HSE06 run on cubic BAs (F-43m), Bi dopant on an As site, μi = μi(pure element) for every species (remark: not checked against measurements) finished: defect formation energy at mid-gap = 2.53 eV, q minimizing the formation energy E_f(q) at EF = Eg/2 above the VBM = 0.00 e, ΔEf(q = 0) with the Fermi energy at the VBM = 2.53 eV
r2SCAN+rVV10 with HSE06 band edges run on rhombohedral Sb2Te3 (R-3m), interstitial K, with the pure elements as reservoirs (remark: an unsure finite-size correction; a lower state may be missing; not converged with the cell's size; not checked against measurements) finished: defect formation energy at mid-gap = -0.46 eV, q minimizing the formation energy E_f(q) at EF = Eg/2 above the VBM = 1 e
r2SCAN with HSE06 band edges run on rutile GeO2 (P42/mnm), Fe dopant on a Ge site, μi = μi(pure element) for every species (remark: not checked against measurements) finished: defect formation energy at mid-gap = 1.39 eV, q minimizing the formation energy E_f(q) at EF = Eg/2 above the VBM = 0.00 e
HSE06 run on monoclinic As2Se3, Te dopant on a Se site, Wyckoff 4e, CN = 2 (As), ⟨d⟩ = 2.45 Å, μ = μ(pure element) for each species (remark: not checked against measurements) finished: defect formation energy at mid-gap = 0.26 eV, q minimizing the formation energy E_f(q) at EF = Eg/2 above the VBM = 0.00 e, ΔEf(q = 0) with the Fermi energy at the VBM = 0.26 eV